Computed values

DFT-r2SCAN run on Zr4In3 (P6/mmm, No. 191) finished: spectral width of the indefinite-permittivity range = 0.00 eV, avg. Im ε_inter for λ from 800 to 2500 nm = 39
DFT-r2SCAN run on Sc3Pd2CuAl3 (P-62m, No. 189) finished: spectral width of the indefinite-permittivity range = 0.00 eV, avg. Im ε_inter for λ from 800 to 2500 nm = 30
DFT-r2SCAN run on Y3Rh7Ge4 (C2/m, No. 12) finished: spectral width of the indefinite-permittivity range = 0.00 eV, avg. Im ε_inter for λ from 800 to 2500 nm = 42
DFT-r2SCAN run on La4ZnIn3 (P4/mmm, No. 123) finished: spectral width of the indefinite-permittivity range = 0.00 eV, avg. Im ε_inter for λ from 800 to 2500 nm = 35
DFT-r2SCAN run on Sc2Zn3In3 (P-6m2, No. 187) finished: spectral width of the indefinite-permittivity range = 0.00 eV, avg. Im ε_inter for λ from 800 to 2500 nm = 38
DFT-r2SCAN run on Ba2IrPd3Sn4 (P-4m2, No. 115) finished: spectral width of the indefinite-permittivity range = 0.00 eV, avg. Im ε_inter for λ from 800 to 2500 nm = 36
DFT-r2SCAN run on Ti3Nb2Mo3 (Immm, No. 71) finished: spectral width of the indefinite-permittivity range = 0.00 eV, avg. Im ε_inter for λ from 800 to 2500 nm = 50
r2SCAN+rVV10 run on Sr3Y3MgTe8 (R-3m, No. 166) finished: spectral width of the indefinite-permittivity range = 0.00 eV, avg. Im ε_inter for λ from 800 to 2500 nm = 0.36
DFT-r2SCAN run on Ba3Zn2In3 (C2/m) finished: spectral width of the indefinite-permittivity range = 0.00 eV, avg. Im ε_inter for λ from 800 to 2500 nm = 33
DFT-r2SCAN run on La4Ni3Ag (Pmm2) finished: spectral width of the indefinite-permittivity range = 0.00 eV, avg. Im ε_inter for λ from 800 to 2500 nm = 31
DFT-r2SCAN run on PrAl2Si2 (P-3m1, No. 164) finished: spectral width of the indefinite-permittivity range = 0.52 eV, avg. Im ε_inter for λ from 800 to 2500 nm = 16
DFT-r2SCAN run on Sc2RuPdC (P4/mmm) finished: spectral width of the indefinite-permittivity range = 0.00 eV, avg. Im ε_inter for λ from 800 to 2500 nm = 25
DFT-r2SCAN run on Ca2AgAu2 (Immm, No. 71) finished: spectral width of the indefinite-permittivity range = 0.00 eV, avg. Im ε_inter for λ from 800 to 2500 nm = 26
DFT-r2SCAN run on La2MgPd4Si3 (P-4m2, No. 115) finished: spectral width of the indefinite-permittivity range = 0.00 eV, avg. Im ε_inter for λ from 800 to 2500 nm = 36
DFT-r2SCAN run on CaAu2In2 (P21/m) finished: spectral width of the indefinite-permittivity range = 0.00 eV, avg. Im ε_inter for λ from 800 to 2500 nm = 43
DFT-r2SCAN run on HfNb2Pd (P4mm, No. 99) finished: spectral width of the indefinite-permittivity range = 0.00 eV, avg. Im ε_inter for λ from 800 to 2500 nm = 56